DFT results

RPBE predicts that Mo diffusing along the (11-21)[1-100] STGB of hcp Ru (remark: the same calculation in r2SCAN missed its lab check) has an E_segr vs the solute in its ground-state site in bulk Ru (<0 = bound) of -0.15 eV.
r2SCAN gives Ti diffusion along the coincidence interface of Ru(0001) with O-terminated α-quartz SiO2(0001) (matched at 13:4 surface cells, rotated by 13.9°, SiO2 strained by -0.9% and -0.9%) (remark: this method missed its lab check; an idealized interface; may depend on the cell's width; metastable, as the host can rebuild around the defect) an E_segr vs the solute in its ground-state site in bulk Ru (<0 = bound) of -3.42 eV.